DFT results

Q: What does transition-state theory on rev-vdW-DF2//r2SCAN+rVV10 give for the etch step (*Si)2(*SiH)Si(OH) + H2O(g) + H2O(g) → (*Si)(*SiH)Si(OH)2 + *SiH + H2O(g) (H2O breaking the Si-Si back bond, with a second H2O as the proton's relay) on dimer-reconstructed Si(100)-(2×1) surface with each dimer atom capped by one H (1.18 nm² cell) (remark: r2SCAN+rVV10 missed its lab check on barriers)?
A: The log10 of the rate constant of crossing the barrier in s⁻¹ (from the adsorbed state, 25 °C) is -14.5, the log10 of the rate constant of crossing the barrier in s⁻¹ (from the adsorbed state, 250 °C) is -3.8 and the log10 of the rate constant of crossing the barrier in s⁻¹ (from the adsorbed state, 600 °C) is 1.8.

Task: estimate the transition-state theory on HSE06-D3(BJ)//r2SCAN+rVV10 result for the reaction O-Ta(NtBu)(NEt2)2* + H2O → O-Ta(NtBu)(NEt2)(OH)* + HNEt2 (co-reactant's ligand exchange; following O-H* + Ta(NtBu)(NEt2)3 → O-Ta(NtBu)(NEt2)2* + HNEt2; the grafted Ta is bonded to two O of the surface) on amorphous InGaZnO₄ with 6.9 OH groups per square nanometer (1.16 nm² cell) (remark: r2SCAN+rVV10 missed its lab check on barriers; a higher saddle may lie on the way; one patch of a glass that a learned potential made; the reference surface relaxed to a lower form).
Answer: log10 of the rate constant of crossing the barrier in s⁻¹ (from the adsorbed state, 400 °C) 6.4

Q: What does transition-state theory on rev-vdW-DF2//r2SCAN+rVV10 give for the reaction SiH3CH3(g) → SiH3* + CH3* (dissociative adsorption) at neighbouring atoms of two dimers in one row (bare Ge and bare Ge) on otherwise H-covered Si(001) with a (2×1) reconstruction (2.36 nm² cell) (remark: r2SCAN+rVV10 missed its lab check on barriers)?
A: The log10 of the rate constant of crossing the barrier in s⁻¹ (from the adsorbed state, 800 °C) is 6.3 and the log10 of the rate constant of crossing the barrier in s⁻¹ (from the adsorbed state, 1000 °C) is 7.2.

Q: What does transition-state theory on rev-vdW-DF2//r2SCAN+rVV10 give for the reaction As (second layer) + Ge (top layer) → As (top layer) + Ge (second layer) (direct exchange between the top two layers; the two bonded atoms swap places directly, with no adatom or vacancy to help) on adsorbate-free Ge-terminated Si(001) surface with 2×1 periodicity (2.36 nm² cell) (remark: not checked against measurements; its electronic state is in doubt)?
A: The log10 of the rate constant of crossing the barrier in s⁻¹ (400 °C) is 3.7, the log10 of the rate constant of crossing the barrier in s⁻¹ (600 °C) is 5.9, the log10 of the rate constant of crossing the barrier in s⁻¹ (800 °C) is 7.3 and the log10 of the rate constant of crossing the barrier in s⁻¹ (1000 °C) is 8.2.